First-principles data

BEEF-vdW on rescaled rev-vdW-DF2 geometries run on O migration toward the Sc-terminated (010) face of ScSi from below, axes c < a < b, the most weakly bound atom of an adsorbed layer of 5.2 O atoms/nm² (3 per cell), with the others left on the surface, from its most stable site up to 2.15 Å deep to that on the surface (remark: not checked against measurements) finished: overall activation energy (no ZPE) = 0.61 eV
BEEF-vdW on rescaled rev-vdW-DF2 geometries run on inward diffusion of B at the Rh(100) surface, 1.7 B atoms/nm², from its most stable site up to 2.15 Å deep to that 2.15 to 4.3 Å deep (remark: not checked against measurements) finished: overall activation energy (no ZPE) = 1.87 eV